First-principles data

The band of the antisymmetric B-H stretch of BH2 bonded to two Si (one mode per cell) at the reacting site after the step BH3(g) → BH2* + H* (at neighbouring atoms of two dimers in one row (bare Si and bare Si)) on Si(001)-(2×1):H surface (termination intact outside the sites involved) (cell area 2.4 nm²) was studied in DFT-PBEsol (remark: not checked against measurements; the product may have lower forms; rough, from few k-points), where its infrared band strength per cell, summed over the two in-plane axes equals 58 km/mol.
The band of the Si-O stretch of O bonded to Mo and Si (mixed with the Mo-O stretch of O bonded to Mo and Si; one mode per cell) at the reacting site after the step O-MoCl4* + BEt3 → O-MoEtCl3* + BEt2Cl (earlier: MoCl5 binds at O-H and loses Cl as HCl) on α-cristobalite SiO2(101) slab bearing 4.9 single silanols (≡Si-OH) per square nanometer of surface (cell area 1.6 nm²) was studied in r²SCAN+rVV10 (remark: not checked against measurements; the product may have lower forms), where its infrared band strength per cell for out-of-plane polarisation equals 520 km/mol.
Within DFT-PBEsol, the band of the wag of NH2 bonded to Hf and N (mixed with the N-N stretch of NH2 bonded to Hf and N; one mode per cell) at the reacting site after the step N-HfCl3* + N2H4 → N-HfCl2(NHNH2)* + HCl (earlier: HfCl4 binds at N-H and loses Cl as HCl) on β-Si3N4(0001) with NH2 and NH coverages of 6.0 and 6.0 nm⁻² (cell area 1.5 nm²) (remark: not checked against measurements; the product may have lower forms) is found to have an infrared band strength per cell for out-of-plane polarisation of 61 km/mol.
Within r²SCAN+rVV10, the band of the Hf-O stretch of O bonded to two Hf (mixed with the Hf-O stretch of OH bonded to two Hf; one mode per cell) at the reacting site before the step O-H* + O-HfCl3* → (O)2HfCl2* + HCl (earlier: HfCl4 binds at O-H and loses Cl as HCl) on amorphous HfO2 with 6.7 OH/nm² (cell area 1.2 nm²) (remark: not checked against measurements; one small patch, and a learned potential made the glass; less sure, as it couples to atoms that were held) is found to have an infrared band strength per cell for out-of-plane polarisation of 8.2 km/mol.
Within r²SCAN+rVV10, the band of the bend of OH bonded to Ga and In (one mode per cell) at the reacting site before the step O-H* + SiH3(NiPr2) → O-SiH3* + HNiPr2 on amorphous InGaZnO4 with 6.9 OH/nm² (cell area 1.2 nm²) (remark: not checked against measurements; one small patch, and a learned potential made the glass) is found to have an infrared band strength per cell for out-of-plane polarisation of 8.1 km/mol.
The band of the symmetric Ta-C stretch of CH bonded to two C and two Ta (mixed with the skeletal bend at CH bonded to two C and two Ta; the higher in wavenumber of 2 such; one mode per cell) at the reacting site after the step RuCp2 → Ru(C5H5)* + C5H5* on bare Ta(110) (1.2 nm² cell) was studied in rev-vdW-DF2 (remark: not checked against measurements; the product may have lower forms), where its infrared band strength per cell for out-of-plane polarisation equals 0.2 km/mol.
The band of the symmetric stretch of H bonded to Mo and Si (mixed with the antisymmetric stretch of H bonded to Mo and Si; one mode per cell) at the reacting site after the step SiH3* → SiH2* + H* (earlier: SiH4 dissociates at its bond to H) on bare Mo(110) (1.1 nm² cell) was studied in DFT-PBEsol (remark: not checked against measurements; the product may have lower forms), where its infrared band strength per cell for out-of-plane polarisation equals 7.1 km/mol.
The band of the antisymmetric Al-O stretch of O bonded to three Al and Hf (mixed with the symmetric Hf-O stretch of O bonded to three Al and Hf; Al-O stretch of O bonded to three Al and Hf; one mode per cell) at the reacting site after the step HfCl4 → HfCl3* + Cl* on clean α-Al2O3(0001) surface (cell area 1.4 nm²) was studied in r²SCAN+rVV10 (remark: not checked against measurements; other bonds also changed, which the equation doesn't show; the product may have lower forms), where its infrared band strength per cell for out-of-plane polarisation equals 40 km/mol.
The band of the antisymmetric stretch of H bonded to Ru and Si (mixed with the symmetric stretch of H bonded to Ru and Si; 2 modes per cell) at the reacting site after the step SiH3(NiPr2) → SiH3* + NiPr2* on adsorbate-free Ru(0001) (cell area 1.0 nm²) was studied in r²SCAN+rVV10 (remark: not checked against measurements; the product may have lower forms), where its infrared band strength per cell for out-of-plane polarisation equals 3.1 km/mol.
The band of the antisymmetric N-C stretch of CH3 bonded to N (mixed with the rock of CH3 bonded to N; one mode per cell) at the reacting site after the step SiMe3(NMe2) → SiMe3* + NMe2* on θ_O = 0.5 ML on W(110), threefold hollow sites, (2×1) (cell area 1.1 nm²) was studied in rev-vdW-DF2 (remark: not checked against measurements; the product may have lower forms), where its infrared band strength per cell for out-of-plane polarisation equals 0.1 km/mol.
Within r²SCAN+rVV10, the band of the umbrella of CH3 bonded to Si (3 modes per cell) at the reacting site before the step SiMe3* → SiMe2* + Me* (earlier: SiMe3(NMe2) dissociates at its bond to NMe2) on adsorbate-free Ir(111) (cell area 1.0 nm²) (remark: not checked against measurements) is found to have an infrared band strength per cell for out-of-plane polarisation of 3.1 km/mol.
The band of the symmetric Si-C stretch of CH3 bonded to Si (one mode per cell) at the reacting site after the step SiMe3* → SiMe2* + Me* (earlier: SiMe3(NMe2) dissociates at its bond to NMe2) on adsorbate-free Al(111) (cell area 1.1 nm²) was studied in rev-vdW-DF2 (remark: not checked against measurements; the product may have lower forms), where its infrared band strength per cell for out-of-plane polarisation equals 9.7 km/mol.
The band of the rock of GeH3 bonded to Si (mixed with the motion of the slab's own bonds; 4 modes per cell) at the reacting site after the step Ge2H6(g) → GeH3* + GeH3* (at the two atoms of one dimer (bare Si and bare Si)) on 2×1-reconstructed (001) face of Si0.25Ge0.75 otherwise covered with hydrogen (cell area 2.5 nm²) was studied in rev-vdW-DF2 (remark: not checked against measurements; the product may have lower forms), where its infrared band strength per cell for out-of-plane polarisation equals 0.8 km/mol.
The band of the skeletal bend at N bonded to two Au and two C (mixed with the antisymmetric Au-N stretch of N bonded to two Au and two C; the lower in wavenumber of 2 such; one mode per cell) at the reacting site after the step SiMe3(NMe2) → SiMe3* + NMe2* on adsorbate-free Au(111) (cell area 1.2 nm²) was studied in DFT-PBEsol (remark: not checked against measurements; the real surface's full reconstruction is left out; the product may have lower forms), where its infrared band strength per cell for out-of-plane polarisation equals 0.1 km/mol.
The band of the scissor of NH2 bonded to Al and Hf (one mode per cell) at the reacting site after the step N-H* + N-Hf(NH2)3* → (N)2Hf(NH2)2* + NH3 (earlier: HfCl4 binds at N-H and loses Cl as HCl, then NH3 replaces the grafted group's Cl with NH2, releasing HCl (three times)) on AlN(10-10), with one NH2 on each top Al and one H on each top N (0.9 nm² cell) was studied in r²SCAN+rVV10 (remark: not checked against measurements; the product may have lower forms), where its infrared band strength per cell for out-of-plane polarisation equals 3.1 km/mol.